First-principles data

PuMgRuRh (space group F-43m) was studied in r²SCAN, where its net moment equals 1.05 μB per atom. Within r²SCAN, FeCoSi2 (space group Cm) is found to have a net moment of 0.00 μB per atom. Within r²SCAN, Co₄Pt₅ (space group I4/mmm, no. 139) is found to have a net moment of 1.12 μB per atom. YVFe2 (space group P4/mmm) was studied in r²SCAN, where its net moment equals 0.67 μB per atom. Ba₆AuP₂ (space group C2/m, no. 12) was studied in r2SCAN+rVV10, where its net moment equals 0.00 μB per atom. NiIrSbO₆ (space group P4₂nm, no. 102) was studied in r2SCAN+U, where its net moment equals 0.00 μB per atom. Within r²SCAN, Eu₂H₃Cl (space group P3̄m1, no. 164) is found to have a net moment of 2.33 μB per atom. Within r2SCAN+U+rVV10, RbCdFeBr5 (space group C2/c) is found to have a net moment of 0.00 μB per atom.